DFT (PBEsol) predicts that CuAgIn5Sn [P4mm] (2 + 2 superlattice) has a calculated band gap of 0.00 eV.
DFT (PBE) predicts that CuPd [P4/mmm, no. 123] ((3+3) SL) has a density of 10.32 g/cm³, a mean distance to the nearest neighbour of 2.596 Å, a lattice constant a of 2.759 Å, a lattice constant c of 10.78 Å, a mean distance from Pd to its 12 nearest neighbours of 2.757 Å and a mean distance from Cu to its 12 nearest neighbours of 2.623 Å.
SevenNet-l3i5 (machine-learned potential) predicts that ordered K0.5Li0.5Ta0.5Nb0.5O3 [R3, no. 146] ((1+1) SL) (remark: doubtful: the cell is unstable against strain in DFT) has an elastic constant C11 of 125.8 GPa, an elastic constant C12 of 21.49 GPa, an elastic constant C13 of 21.92 GPa, an elastic constant C33 of 165.7 GPa and an elastic constant C44 of -121.7 GPa.
EAM (force field) predicts that MoW3 [R-3m] has a volume of 15.9 Å³/atom.
DFT (PBE) gives PtRuNi2Ge4 [Pm] a mean distance from Ge to its 8 nearest neighbours of 2.615 Å.
DFT-LDA gives a sheet of InTe (two layers, turned 180°, Te over a hollow) a calculated band gap of 0.90 eV.
DFT (PBE) predicts that Pt2NiPdSi4 [Pm, no. 6] ((1+1) SL) has a calculated band gap of 0.00 eV.
r2SCAN meta-GGA predicts that ordered Ga0.75Al0.25Sb0.5As0.5 [Pmm2, no. 25] ((2+2) SL) has a mean electron effective mass of 0.05 m_e.